First-principles data

## VTiB2 (C2/m, No. 12), 2/2 superlattice
PET-OMAD-S (machine-learned potential) results
enthalpy of formation: -0.89 eV atom⁻¹